| crystal | symmetry | method | volume [Å³ per atom] |
|---|---|---|---|
| tetragonal intermetallic TiAuGa₂ | P4/mmm | r2SCAN | 15.9 |
| tetragonal AgCuHgSnTe₄ | I-4 | r2SCAN | 32.0 |
| monoclinic Cu₂HgSeSiTe₃ | Cm | r2SCAN | 26.6 |
| tetragonal CuGaSnS₄ (copper gallium tin sulfide) | I-4 | r2SCANh | 21.9 |
| Zn3Cr3O8 | R-3m | r2SCAN+U | 10.4 |
| tetragonal PuNi₂Ge₂ (plutonium nickel germanide) | P4/nmm | r2SCAN | 16.0 |
| tetradymite-type Hf₂PTe₂ | - | r2SCAN | 25.8 |
| tetragonal ordered AlAs₀.₅P₀.₅ | P-4m2 | r2SCAN+rVV10 | 21.5 |